Calculated properties

Formula	Symmetry	System	Theory	Remark	Result
TiGaB	P-6m2	-	DFT-HSE06	without LO-TO splitting	top zone-centre optical mode 646 cm-1
trigonal barium disilicide	-	under 0.5 GPa	DFT-HSE06	-	density of states within about 0.2 eV of the Fermi energy 0.187 states/eV per atom; mean Fermi velocity ⟨v$_{F}$⟩ 6.829 10⁵ m/s
Ag$_{5}$Sn	C2	-2% (100) biaxial strain	DFT-r2SCAN	doubtful	E$_{strained}$ − E$_{unstrained}$ 4.974 meV/atom
MoPd8	I4/mmm	-	DFT-PBEsol	-	softest optical mode frequency at q = 0 (negative if unstable) 118.9 cm-1